crystal & symmetry & case & method & remark & result \\
\hline
GeIn$_{2}$MgN$_{4}$ & I$\bar{4}$2m, No. 121 & - & DFT-PBEsol & - & wavenumber of the lowest-lying optical phonon at the Brillouin zone centre (negative if imaginary) 138.1 cm-1 \\
Al$_{3}$Rh$_{3}$Si & R$\bar{3}$m, No. 166 & - & PET-OMat-S (machine-learned potential) & - & wavenumber of the lowest-lying optical phonon at the Brillouin zone centre (negative if imaginary) 53.24 cm-1 \\
CdSSeSr & R3m, No. 160 & - & DFT-r2SCAN & - & wavenumber of the lowest-lying optical phonon at the Brillouin zone centre (negative if imaginary) 74.04 cm-1 \\
O$_{9}$PbSn$_{4}$ & C2, No. 5 & - & HSE12s & - & wavenumber of the lowest-lying optical phonon at the Brillouin zone centre (negative if imaginary) 34.10 cm-1 \\
S$_{4}$Sc$_{2}$Sr & I422, No. 97 & - & DFT-PBEsol & - & wavenumber of the lowest-lying optical phonon at the Brillouin zone centre (negative if imaginary) 49.42 cm-1; average high-frequency dielectric constant 5.862; n$_{∞}$ (orientational average) 2.421 \\
CoCsS$_{2}$ & Immm, No. 71 & - & PET-OMat-S (machine-learned potential) & doubtful: it relaxed to a cell whose proportions differ from the given one's by over 8% & wavenumber of the lowest-lying optical phonon at the Brillouin zone centre (negative if imaginary) 39.52 cm-1 \\
trigonal In2GaAlSb4 & P3m1 & - & DFT-PBEsol & - & wavenumber of the lowest-lying optical phonon at the Brillouin zone centre (negative if imaginary) 26.36 cm-1 \\
CdI2-type MgI2 & P-3m1 & - & DFT (LDA) & - & wavenumber of the lowest-lying optical phonon at the Brillouin zone centre (negative if imaginary) 68.50 cm-1 \\
C4H4N8 & P21/c & at 6 GPa & rVV10 & - & wavenumber of the lowest-lying optical phonon at the Brillouin zone centre (negative if imaginary) 55.13 cm-1 \\
CdCu$_{4}$Y & F$\bar{4}$3m, No. 216 & - & DFT-PBEsol & - & wavenumber of the lowest-lying optical phonon at the Brillouin zone centre (negative if imaginary) 113.7 cm-1 \\
AlCsS$_{2}$ & C2/c, No. 15 & - & DFT-PBEsol & - & wavenumber of the lowest-lying optical phonon at the Brillouin zone centre (negative if imaginary) 36.45 cm-1 \\
Al$_{4}$In$_{2}$LuY & P4/mmm, No. 123 & - & HSE12s & - & wavenumber of the lowest-lying optical phonon at the Brillouin zone centre (negative if imaginary) 82.49 cm-1 \\